monoclinic CuCoSe₄ in P2₁/c, No. 14
functional: r2SCAN
plasma frequency: 2.38 eV
root mean square (RMS) electron velocity on the Fermi surface: 3.36 ×10⁵ m/s
resistivity–mean free path product (ρλ): 32.4 ×10⁻¹⁶ Ω m²
ωp,min: 2.32 eV
max. plasma freq.: 2.49 eV
resistivity–mean free path product along the best axis: 31.7 ×10⁻¹⁶ Ω m²

rhombohedral CaCuZn₂ in R3m, No. 160
functional: r2SCAN
average net Bader charge per Ca atom: 1.40 e
average net Bader charge per Cu atom: -0.65 e
average net Bader charge per Zn atom: -0.38 e